First-principles data

r2SCAN+U gives Mn2ZrF8 (I-4) a Neel temperature of 10 K, a mean field temperature of 18 K, a Curie Weiss temperature of -21 K, a magnon bandwidth of 2.0 meV, a fastest magnon speed of 0.64 km/s and a slowest magnon speed of 0.33 km/s.